Simulation summary

Crystal  Symmetry  System  Method  Remark  Result
TaHfW4  C2/m  on the lattice of TaNbW4  N12  -  density of states N(E) averaged over approximately E$_{F}$ ± 0.2 eV 0.608 states/eV per atom
Au-Ag-In compound Au$_{3}$AgIn$_{5}$  I-4m2, #119  -  PET-OMat-S (machine-learned potential)  without LO-TO splitting  highest phonon wavenumber at q = 0 (without LO–TO splitting) 142 cm-1
trigonal Ge3TeSSe4  P3m1  -  LDA  -  V/N 21.5 A^3/atom
NaBaAs (sodium barium arsenide)  P-62m, #189  -  HSE06  -  calculated band gap 1.39 eV